Si(CH3)(OC(CF3)(CHC(CF3)(O)))* → SiOC(CF3)(CHC(CF3)(O))* + CH3* on Ru(0001)
functional: optB88-vdW//rev-vdW-DF2
remark: not checked against measurements
reaction energy E_rxn, non-interacting separate adsorbates: 0.42 eV

bare Mo(110) surface, reaction MoO2Cl2 → MoO2Cl* + Cl* at a full inhibitor layer of 2,2,6,6-tetramethyl-3,5-heptanedione (enol) (bound by Hthd → C11H19O2* + ½ H2; 1.3 per nm²), less one molecule per cell,, 1.54 nm² supercell
functional: optB88-vdW//r2SCAN+rVV10
remark: not checked against measurements
reaction energy with the products still adsorbed, referenced to the separated reactants: -5.07 eV